First-principles data

Formula	Case	Method	Remark	NN distance around Ag [Å]
atomic Ag incorporated interstitially in a-C:H ([H] = 36 at.%)	q = +1, average of the lowest-energy sites of the cells	r2SCAN	this method missed its lab check; the glass is a bond-switching model	2.15